| compound | system | theory | remark | Ir 4f7/2 binding energy (referenced to the Fermi level, calibrated to one measured line) [eV] | binding energy offset of the iridium 4f7/2 photoemission peak from the substrate's own peak [eV] |
|---|---|---|---|---|---|
| adsorbate-free Ir (111) facet | surface Ir atom (bonded to 9 Ir, and to Mo of the adsorbate; 0.2 Å above the adsorbate-free surface's top heavy atom; one of 2 alike) beside the adsorbed product of the step MoCl4* → MoCl3* + Cl* (earlier: MoCl5 dissociates at its bond to Cl), adsorbed at a surface density of 0.98 × 10¹⁴ per cm² | PBEsol ΔSCF on r2SCAN+rVV10 geometries | its lab check passed, but had no case like this; the product may have lower forms | 60.64 | -0.17 |